Calculated properties

freestanding ZrO2 membrane with (101) faces and 8 cation layers, derived from the polar oIII polymorph (Pca2_1), polar axis ∥ c, O→N substitution on the (+) face and H⁺ added on the (−) face, 1 each per cell (37 Å²); r²SCAN+rVV10 (remark: not checked against measurements); mean cation Bader charge in cation layer 7 (counted from the polarization's positive face): 2.67 e; mean cation Bader charge in cation layer 8 (counted from the polarization's positive face): 2.61 e
gas-phase dissociative electron attachment e⁻ + La(tBu)Cl2 → La(tBu)Cl + Cl⁻; PBE0-D3(BJ)//ωB97X-D3(BJ) (remark: not checked against measurements); thermochemical threshold energy at 0 K: 1.79 eV